First-principles data

optB86b-vdW predicts that tetragonal yttrium oxybromide (No. 129) has a volume of 19.9 Å³ per atom.